Computed values

chlorine substituting for oxygen in amorphous indium gallium zinc oxide (In:Ga:Zn = 4:2:3) was studied in HSE (remark: a learned potential made the glass; not checked against measurements; some of its traps are shallow in r2SCAN, and may ionise in a larger cell), where its σ of ε(+1/-1) over sites equals 0.13 eV.
interstitial H in amorphous In-Sn oxide (In:Sn = 5:1) was studied in HISS (remark: a learned potential made the glass; not checked against measurements), where its SD over sites of the (+1/-1) CTL (hydridic H only at q = -1) equals 0.25 eV.
amorphous gallium zinc oxide (1:1 Ga:Zn) with one O replaced by F was studied in r²SCAN (remark: a learned potential made the glass; not checked against measurements; some of its traps are shallow in r2SCAN, and may ionise in a larger cell), where its σ of ε(+1/-1) over sites equals 0.20 eV.
Within HSE06 (relaxed in HSE06), interstitial H in amorphous In-Al-Zn oxide (In:Al:Zn = 3:1:2) (remark: a learned potential made the glass; not checked against measurements; the RPA puts such levels lower in energy) is found to have a SD over sites of the (+1/-1) CTL (hydridic H only at q = -1) of 0.20 eV.